Calculated properties

HSE06 on r2SCAN geometries gives an O atom (neighbours Ga at 1.93 Å (which has 4 O), Ga at 1.99 Å (5 O), Zn at 2.11 Å (5 O), In at 2.17 Å (3 O); 3.02 Å from the defect) at an O vacancy holding one H (charge 0; as H on metal; the missing O was bonded to 1 In and 3 Zn; nearest metals In at 1.6 Å, Zn at 2.2 Å, Zn at 2.3 Å, Zn at 3.0 Å and In at 3.2 Å) in amorphous InGaZnO4 (remark: not checked against measurements; a learned potential made the glass; it may ionize in a larger cell; this form is never the stable one in HSE06) an isotropic component of the ¹⁷O hyperfine tensor of -45.5 MHz, a ¹⁷O hyperfine principal value (smallest in magnitude) of -36.9 MHz, a ¹⁷O HFC tensor principal value of intermediate magnitude of -37.1 MHz and a largest-magnitude principal value of the ¹⁷O hyperfine tensor of -62.5 MHz.